Calculated properties

Formula & Space group & System & Theory & Remark & Result \\
\hline
gaseous HfCl4(py) & - & name: tetrachloro(pyridine)hafnium & G0W0@ωB97X-D3(BJ)//ωB97X-D3(BJ) & not checked against measurements & binding energy of occupied level 7, counted from the highest, with levels of like energy grouped 12.0 eV; binding energy of occupied level 8, counted from the highest, with levels of like energy grouped 12.1 eV; binding energy of occupied level 9, counted from the highest, with levels of like energy grouped 12.3 eV; binding energy of occupied level 10, counted from the highest, with levels of like energy grouped 12.7 eV; binding energy of occupied level 11, counted from the highest, with levels of like energy grouped 12.8 eV; binding energy of occupied level 12, counted from the highest, with levels of like energy grouped 13.6 eV \\
ordered Hf$_{0.5}$Zr$_{0.5}$O$_{2}$ & Pc & nearest-neighbor La$_{\mathrm{Zr}}$–N$_{\mathrm{O}}$ pair, polar orthorhombic phase, Hf and Zr in alternate (001) planes, charge 0, on the O site with 2 Zr at 2.04 to 2.16 Å and 1 Hf at 2.13 Å, atom: O with 2 Hf at 2.10 to 2.20 Å, 1 Zr at 2.18 Å and 1 La at 2.49 Å, 2.5 Å from the defect & DFT (r2SCAN) & - & net Bader charge on O in the ground state -1.34 e; O Bader charge variation ΔQ with respect to the perfect lattice 0.00 e \\
clean InAs(110) slab & - & band of the antisymmetric Hf-Cl stretch of Cl bonded to Hf (one mode per cell) at the reacting site after the step HfCl4 → HfCl3* + Cl*, 1.6 nm² cell & r2SCAN+rVV10 & noisy force constants; the product may have lower forms & harmonic vibrational frequency 360 cm⁻¹ \\
the aqueous cleavage of the Sc-O bond of ScF2(H2O)-OSc(OH)2(H2O) (a cluster model of Sc2O3) by H3PO4 & - & 3 further explicit waters, etchant at 1 mol/L, a path on which the metal first binds the new group & ωB97M-V/SMD//B3LYP-D4 & this method missed its lab check; the metal has fewer neighbors than in many solids, so may react far more easily than its film; the metal may hold too few waters; ωB97M-V's barriers on metals are below measured ones; forms with a further bridge, which can be much lower, were left out & Gibbs free energy barrier at 25 °C (largest rise from the reactants or any preceding minimum) 46.3 kJ mol⁻¹; base-10 logarithm of the per-bond Eyring rate in s⁻¹ at 25 °C and an etchant concentration of 1 mol L⁻¹ 4.7 \\
amorphous mixed oxide of indium, gallium and zinc in the atomic proportions 1:4:1 & - & O atom (bonded to 1 In, 2 Ga and 1 Zn; to 1 In and 2 Ga without the defect; 2.52 Å from the defect) at an O vacancy holding two H (charge 0; as two H on metals; the missing O was bonded to 3 Ga and 1 Zn; nearest metals Ga at 1.7 Å, Ga at 2.0 Å, Ga at 2.4 Å, Zn at 2.7 Å and Ga at 3.5 Å) & DFT (r2SCAN) & not checked against measurements; a learned potential made the glass; with the core hole its sign may differ & initial-state O 1s binding energy relative to the average for oxygen in the defect-free film -0.51 eV; initial-state ΔBE(O 1s) vs. the same atom without the defect -0.16 eV \\
indium gallium oxide (amorphous, 1 In per 2 Ga) & - & Ga atom (bonded to 4 O; 3.75 Å from the defect) at an O vacancy (charge 0; the missing O was bonded to 2 In and 1 Ga; nearest metals Ga at 1.4 Å, In at 2.1 Å, In at 2.5 Å, Ga at 2.9 Å and Ga at 3.3 Å) & DFT (r2SCAN) & not checked against measurements; a learned potential made the glass; with the core hole its sign may differ & initial-state Ga 1s binding energy relative to the average for gallium in the defect-free film -0.03 eV; initial-state ΔBE(Ga 1s) vs. the same atom without the defect 0.08 eV \\
beta-Ga2O3 & C2/m & Ca on Ga's site next to F on O's site, charge 0, on the O site with 3 Ga at 1.84 to 1.94 Å and the Ga site with 6 O at 1.94 to 2.07 Å, atom: F with 2 Ga at 1.91 to 2.15 Å and 1 Ca at 2.25 Å, part of the defect & HSE06 ΔSCF on r2SCAN geometries & such values missed their lab check, which had only other elements & F 1s core-level shift with respect to F_O in the +1 charge state -0.34 eV \\
(0001) face of beta-Si$_{3}$N$_{4}$ carrying 6.0 NH$_{2}$ and 6.0 NH groups per square nanometer & - & etch step (*N)2(*NH)Si(CH3) + HF(g) + H2O(g) → (*N)2(*NH)SiF + CH4(g) + H2O(g) (HF replacing CH3, with H2O as the proton's relay), 1.50 nm² cell & rev-vdW-DF2//r2SCAN+rVV10 & r2SCAN+rVV10 missed its lab check on barriers; a proton is already shared or passed in the adsorbed state & E$_{a}$ (from the adsorbed state) 2.00 eV \\
α-quartz SiO$_{2}$(0001) with 9.7 geminal silanols per nm² plus 2.8 HCl per nm² & - & one impact of a neutral 25 eV Ar atom, incident along the normal, aimed at a point 0.1 Å from the highest Si atom, on a line that passes 1.83 Å from H 1.2 Å above the top and 1.46 Å from H 0.7 Å above the top, slab at 0 K, depths below the host's highest atom, negative above it & r2SCAN molecular dynamics & the total energy wasn't well conserved; one trajectory, not a mean & ΔPE at 291.1 fs 10.95 eV; ΔPE at 413.3 fs 9.54 eV \\
pristine GaN(10-10) & - & surface Ga atom (bonded to 3 N, and to Cl of the adsorbate; 0.1 Å above the adsorbate-free surface's top heavy atom) beside reacted Cl2 (split into Cl (on N) and Cl (on Ga)), coverage 1.01 per nm² & r2SCAN on r2SCAN+rVV10 geometries & other products may be lower & Ga Bader charge (ground state) 1.63 e; Bader charge of Ga with the core hole (hole charge included) 1.93 e \\
V_O defect in amorphous In-Ga-Zn oxide, In/Ga/Zn = 1/3/2 & - & 168-atom sample no. 1 & HISS & a learned potential made the glass; not checked against measurements; corrected for the glass's own relaxation & E$_{C}$ − ε(+2/0) with each charge state at its lowest-energy site 0.11 eV \\
a free-standing (010) film of 5 cation layers cut from monoclinic (P21/c) ZrO2 & - & bare & r2SCAN+rVV10 & not checked against measurements & in-plane surface stress τ in the direction of the 5.13 Å cell vector (positive in tension) 0.36 N/m; τ$_{⊥}$ (surface stress normal to the 5.13 Å cell edge, tension positive) 4.68 N/m; magnitude of the shear component of the surface stress along the 5.13 Å axis 0.34 N/m \\
clean rutile GeO$_{2}$(110) surface after O → 2 F exchange at 0.9 O sites per nm² & - & 1.07 nm² cell & r2SCAN+rVV10 & sensitive to the slab's thickness & mean net atomic charge (Bader) before modification, surface Ge that gains 1 added F neighbors 2.54 e; post-modification mean Bader charge of surface Ge bound to 1 added F 2.61 e; initial mean bond distance to back-bonded O neighbors, intact bonds, for surface Ge that takes up 1 added F 1.907 Å; mean d(Ge–O) of intact back bonds, post-modification, surface Ge with 1 added F 1.894 Å \\
gallium zinc oxide (amorphous, 1 Ga per 2 Zn) & - & O atom (bonded to 1 Ga and 3 Zn; 3.32 Å from the defect) at an O vacancy (charge +2; the missing O was bonded to 4 Zn; nearest metals Zn at 2.4 Å, Zn at 2.5 Å, Zn at 2.7 Å, Zn at 2.8 Å and Zn at 3.2 Å) & LAK on r2SCAN geometries & such values missed their lab check; a learned potential made the glass & ¹⁷O quadrupole coupling C_Q (eQV_zz/h) 1.98 MHz \\
dication [Zn(NH$_{2}$OH)$_{3}$(H$_{2}$O)$_{3}$]²⁺ in water & - & octahedral, singlet, ligand bound by 1 O on N and 2 amine N, protonated at O on N ×2 and amine N; ligand, in any protonation state: hydroxylamine & B3LYP-D4/C-PCM with no outer waters & - & oxygen–hydrogen bond length for the most positive hydrogen 0.971 Å; zero-point vibrational energy (ZPVE) 533.7 kJ mol⁻¹; Zn coordination number 6 \\
scission of surface-bound CH$_{3}$OH into surface-bound CH$_{3}$ and OH on Ru(0001) predosed with O to 11.8 atoms/nm² & - & 1.02 nm² cell & RPBE//rev-vdW-DF2 & not checked against measurements & ΔE$_{r}$ (each adsorbed species calculated separately) 0.59 eV \\
zinc-blende indium monophosphide & - & nearest-neighbor Be$_{\mathrm{In}}$–V$_{\mathrm{P}}$ pair, charge 0, atom: Be with 3 P at 2.14 Å, part of the defect & r2SCAN ΔSCF & such values missed their lab check, which had only other elements; one k-point can split like atoms by about 0.3 eV & Be 1s core-level shift with respect to Be_In in the -1 charge state 0.58 eV \\
(2×1) Si(100) with Br on every dimer atom, one each & - & etch step (*Si)2SiBr2 → the surface without it + SiBr2(g) (SiBr2 leaving; once the site has reacted with 1 Br2), 1.18 nm² cell & transition-state theory on rev-vdW-DF2//r2SCAN+rVV10 & r2SCAN+rVV10 missed its lab check on barriers; includes the strain of a crowded layer; one ligand starts as a bridge to another atom; other bonds change too & log10 of the barrier-crossing rate constant in s⁻¹ at 25 °C -2.8; log10 of the barrier-crossing rate constant in s⁻¹ at 250 °C 4.0; log10 of the barrier-crossing rate constant in s⁻¹ at 600 °C 7.6 \\
monoclinic hafnium dioxide & P2$_{1}$/c & nearest-neighbor H$_{\mathrm{i}}$–O$_{\mathrm{i}}$ pair, net spin 1 μB at charge 0 and 0 μB at charge -1 & DFT (r2SCAN) & one charge is never the lowest (negative U); such barriers missed their lab check, and real ones can be far lower & classical activation energy for electron capture at charge 0, from the CC diagram 0.61 eV \\
ordered In$_{0.5}$Al$_{0.5}$P & P-4m2 & W$_{\mathrm{i}}$ & hybrid DFT (HSE06) & a lower state may be missing; spin-orbit coupling matters here, and is left out; less sure for a partly filled d or f shell; a charge may not be stable; this method missed its lab check & (3+/2+) level relative to the valence band maximum 0.19 eV; (3+/2+) level's depth below the conduction band minimum 2.08 eV \\
single scandium adatom on suspended monolayer GaSe without defects & - & - & rev-vdW-DF2 on r2SCAN+rVV10 geometries & not checked against measurements; a trap on the path costs more to leave & permeation barrier across the sheet, referenced to the landing site 0.90 eV \\
short-circuited W(110)/Pca2_1-Hf$_{0.5}$Zr$_{0.5}$O$_{2}$(001)/W(110) heterostructure & - & 8 cation planes thick, ordered alloy, bcc W strained to fit the film, abrupt single-domain model, polarization counted from cubic fluorite, with Ti in place of the metal of the electrode's first plane at its top interface & RPBE on r2SCAN+rVV10 geometries & not checked against measurements; a band edge is near the Fermi level in r2SCAN+rVV10, so carriers may spill into the film; electrons in the film probably pin an interface's barrier & average electron barrier of the two contacts, poled up minus poled down -0.70 eV \\
atomic Cl adsorbed on Al/Co-terminated CoAl(110) precovered with 6.6 H per nm² & - & 0.91 nm² cell & RPBE//rev-vdW-DF2 & the same calculation in rev-vdW-DF2 missed its lab check on clean surfaces & adsorption energy ΔE$_{ads}$ (exothermic negative) -3.07 eV; adsorption energy relative to that on the clean surface (positive = destabilized) 0.17 eV \\
gaseous VH(NHMe)2 & - & name: hydridobis(methylamido)vanadium & ωB97M-V//ωB97X-D3(BJ) & not checked against measurements & electron affinity (adiabatic) 0.72 eV \\
amorphous In-Ga oxide (In:Ga = 1:1) & - & Ga atom (bonded to 4 O at 1.83 to 1.95 Å), defect-free, quenched sample 5 & r2SCAN with semicore states & such values missed their lab check; a learned potential made the glass & NQCC C_Q for Ga-71 -27.7 MHz \\
tetragonal PbTiO$_{3}$, 180° DW, (110) wall plane, V_O at the wall & - & with a and b clamped to SrTiO3, charge +2, defect at (0.5, 0.5, 0) of the non-polar parent's cell, one defect per 91 Å² of wall & LDA on r2SCAN+rVV10 geometries & not checked against measurements; may not be converged with the cell's length & barrier to domain-wall motion in the defect-free reference, same wall area 0.373 eV \\
vacancy-compensated 12.5 cation% Al-doped ZrO$_{2}$ in the polar Pca21 structure (3.12% of O sites vacant, dopants grouped on neighbouring cation sites) & - & stress-free, Zr28Al4O62 cell, uniform polarization reversal through the tetragonal structure & HSE06 on r2SCAN+rVV10 geometries & not checked against measurements; the tetragonal structure is distorted; the reversed state isn't stable & energy barrier to the tetragonal phase 12.8 meV per formula unit \\
amorphous mixed oxide of indium, gallium and zinc in the atomic proportions 2:1:3 & - & O atom (bonded to 1 In and 3 Zn; 2.60 Å from the defect) at interstitial H (charge -1; as H on metal; nearest metals Zn at 1.7 Å, In at 1.8 Å, Zn at 2.7 Å, Zn at 2.8 Å and Zn at 3.0 Å) & LAK on r2SCAN geometries & such values missed their lab check; a learned potential made the glass; usually not the lowest form at this charge; includes a lasting rearrangement of the glass & ¹⁷O quadrupole coupling C_Q (eQV_zz/h) -1.93 MHz \\
bare m-WO$_{3}$(001) surface & - & ordered monolayer of the phosphonic acid C6H6F9O3P (R-PO(OH)2 → RPO3H* + H*, R = 1H,1H,2H,2H-perfluorohexyl, H* on a surface anion), 3.69 molecules per nm², 2 per cell & rev-vdW-DF2 & this kind of calculation missed its lab check; protons moved, so the layer isn't quite the equation's product & monolayer thickness (top atom of the uncoated surface to top atom of the molecules, excluding H) 9.3 Å \\
GaAs (F-43m) with Hg on 3.12% of the Ga sites (6.9×10²⁰ cm⁻³) & - & periodic array of neutral dopants, at the undoped r2SCAN lattice, no spin-orbit coupling & DFT (r2SCAN) & not checked against measurements & E$_{V}$ − E$_{F}$ (undoped host with the same number of holes in jellium) 0.224 eV \\
(111) surface of cubic bixbyite In$_{2}$O$_{3}$, initially clean, after substitution of 2 F for each of 6.8 O atoms per nm² & - & reaction O(surface) + 2 HF(g) → 2 F(surface) + H2O(g), 1.78 nm² cell & HSE06//r2SCAN+rVV10 & not checked against measurements; a rebuilt layer, which a real surface needn't reach & avg. reaction energy, initial coverage 5.1 nm⁻², final coverage as stated -1.10 eV \\
prereaction complex for the ligand exchange Ta(C$_{2}$H$_{5}$)F$_{4}$(g) + Zn(C$_{2}$H$_{5}$)$_{2}$(g) → Ta(C$_{2}$H$_{5}$)$_{2}$F$_{3}$(g) + Zn(C$_{2}$H$_{5}$)F(g) & - & singlet & r2SCAN-D4//ωB97X-D3(BJ) & not checked against measurements & H − H(separated reactants) at 298 K -29.9 kJ mol⁻¹ \\